First-principles data

When Ru2MoSi6 in I4/mmm is calculated with LDA, the formation energy is -0.4 eV per atom. We ran LAK on Lu2Zr3Al3 in Amm2 (remark: doubtful: it includes the strain energy of another functional's geometry) and found that its formation energy is -0.1 eV per atom. We ran LDA on PdNi3Si4 in Pm and found that its formation energy is -0.6 eV per atom. We ran r2SCAN on MoPdGe2 in P21 (remark: doubtful: it includes the strain energy of another functional's geometry) and found that its formation energy is -0.2 eV per atom. When HfSi4C5 in P3m1 is calculated with PBEsol, the formation energy is -0.1 eV per atom. When LaLuAl2O6 in R32 is calculated with r2SCAN, the formation energy is -3.6 eV per atom. When AlB7As8 in Imm2 is calculated with PBEsol (remark: doubtful: it includes the strain energy of another functional's geometry), the formation energy is 0.5 eV per atom. When YScAlN3 in Cm is calculated with LDA (remark: doubtful: it includes the strain energy of another functional's geometry), the formation energy is -1.8 eV per atom.